According to SevenNet-l3i5 (machine-learned potential), Sc2GaAl3N6 [Cm] has a frequency of the lowest Γ-point optical mode (negative values denote imaginary frequencies) of 121.4 cm⁻¹. According to r²SCAN, SnCdSiGeO<sub>7</sub> [P1] (+2.4% uniaxial strain along [010], other dimensions held) has a strain energy per atom of 4.776 meV atom⁻¹ and a uniaxial stress (+ tensile, − compressive) of 5.526 GPa.